First-principles data

Calculations on O vacancy with added S near the amorphous SiO2/amorphous InGaZnO4 interface (model 2) (1.3 angstroms inside the InGaZnO4 (amorphous) from interface 2) with hybrid DFT (HSE06) (remark: one site in one model; a lower structure may be missing; includes a wider rearrangement of the stack; an unsure charge correction; its depth differs with its charge; not checked against measurements) yield a passivation reaction energy (negative if exothermic) exchanging atoms with orthorhombic S8 (Fermi level at mid-gap of amorphous InGaZnO4) of -0.84 eV and a passivation reaction energy ΔE (reactant H2S, product H2, negative if exothermic), EF at amorphous InGaZnO4 midgap of -0.41 eV.
Calculations on an O vacancy with added S near the interface of amorphous Al2O3 on amorphous InGa3Zn2O8 (0.3 Å into the amorphous InGa3Zn2O8 from interface 1) with hybrid DFT (HSE06) (remark: one site in one model; includes a wider rearrangement of the stack; a lower structure may be missing; an unsure charge correction; not checked against measurements) yield a passivation reaction energy (negative if exothermic) exchanging atoms with orthorhombic S8 (Fermi level at mid-gap of amorphous InGa3Zn2O8) of 0.13 eV and a passivation reaction energy ΔE (reactant H2S, product H2, negative if exothermic), EF at amorphous InGa3Zn2O8 midgap of 0.56 eV.